First-principles data

compound  space group  system  theory  remark  E_surf [J m⁻²]
Fe3Sc2Si(10-11)  P63/mmc, No. 194  -  DFT-PBEsol  -  2.32
Fe5Co3Ni2  P2/m  (20-1) surface  DFT-r2SCAN  -  2.39
La2Mn4GeSiC2  Amm2  (104) surface  DFT-r2SCAN  -  1.49
D024 Pt3Hf(10-11)  P63/mmc, No. 194  -  DFT-r2SCAN  -  2.31
Fe4NaN4(010)  P1, No. 1  -  DFT-r2SCAN  may be polar  0.95
Li5MgNi2ScIrO10  C2  (11-1) surface  DFT-r2SCAN  may be polar  1.10
TiMoCo2Ge2  P-42c  (110) surface, no spin  r²SCAN+rVV10  may be polar  2.85
palladium(II) disulfate (PdS2O7)  I4/m, No. 87  (100) face  r²SCAN+rVV10  -  0.51
La3Pd3Ge  Imm2  (001) surface  DFT-r2SCAN  -  0.70
ordered Hf0.5Zr0.5O(11-20)  P-6, No. 174  -  DFT-r2SCAN  -  1.76
MnCoSi2  P21  (10-1) surface  DFT-r2SCAN  -  1.87
GaFe3Ti3Ge2(10-11)  P-62m, No. 189  -  DFT-r2SCAN  -  2.03